[rev-vdW-DF2] the reaction Mo((CH3)3CN)2(N(CH3)2)2(NH)* + H* → Mo((CH3)3CN)2(N(CH3)2)(NH)* + HN(CH3)2* on Mo/N-terminated β-Mo2N(001): length of the breaking Mo-N bond in the transition state = 2.44 angstrom, forming N-H bond distance at the TS = 1.33 angstrom, abs(ν_imag) at the TS, rigid slab = 1033 cm^-1, net Bader charge of the adsorbate at the transition state = -1.11 e, zero-point energy correction to the forward activation energy = 0.03 eV